DFT results

According to r²SCAN, ZrMnAu<sub>4</sub> (space group #12) has an average nearest-neighbor distance at the 10-coordinate Zr site of 2.894 Å. According to r²SCAN, LuZrGe<sub>4</sub> (space group #6) has an average nearest-neighbor distance at the 10-coordinate Zr site of 2.908 Å.